First-principles data

r2SCAN+rVV10 predicts that the reaction Si2H6(g) → Si2H5* + H* (dissociative adsorption) at the two atoms of one dimer (bare Si and bare Si) on otherwise Br-covered Si(001)-2×1 (2.36 nm² cell) has a ΔE_ZPE of the intrinsic activation barrier (adsorbed state → TS) of -0.02 eV, a zero-point vibrational contribution to the energy of the activated complex, relative to the separated reactants of 0.02 eV, a ZPE correction to the adsorption energy of the unreacted adsorbed state of 0.04 eV and a zero-point correction to ΔE_rxn, from the separated reactants to the product of 0.07 eV.
r2SCAN+rVV10 gives the etch step (*Ge)2(*SiH)GeF + HF(g) + H2O(g) → (*Ge)2GeF2 + *SiH2 + H2O(g) (HF breaking the Ge-Si dimer bond, with H2O as the proton's relay) on 2×1-reconstructed Si0.5Ge0.5(100) surface, one H per dimer atom (periodic surface cell, 1.22 nm² in area) (remark: one random arrangement of the alloy) a change in zero-point energy from the adsorbed state to the transition state of -0.09 eV, a zero-point contribution to the energy of the transition state above the separated reactants of 0.09 eV, a zero-point correction to the co-adsorption energy of both molecules before reaction of 0.17 eV and a ZPE(separated products) − ZPE(separated reactants) of 0.02 eV.
r2SCAN+rVV10 predicts that the reaction O-AlMe(OiPr)* + H → O-AlMe(OCMe2)* + H2 (hydrogen abstraction by a radical; following O-H* + AlMe2(OiPr) → O-AlMe(OiPr)* + CH4; the grafted Al is bonded to one O and one OH of the surface) on alpha-cristobalite SiO2 (101) surface, single silanol coverage 4.9 /nm² (slab model with a 1.63 nm² lateral cell) has a ΔE_ZPE of the intrinsic activation barrier (adsorbed state → TS) of -0.04 eV, a zero-point vibrational contribution to the energy of the activated complex, relative to the separated reactants of -0.05 eV, a ZPE correction to the adsorption energy of the unreacted adsorbed state of -0.01 eV and a ZPE contribution to the overall reaction energy, with reactants and products both at infinite separation of -0.11 eV.